compound & symmetry & case & functional & mean distance to the nearest neighbour [Å] & distance between the film's outermost nuclei [Å] & shortest distance between two atoms [Å] \\
\hline
Sb$_{2}$Te$_{3}$ (antimony(III) telluride) & Immm, No. 71 & (010) surface, 9.4 Å film & GGA-PBEsol & 2.995 & 6.073 & 2.942 \\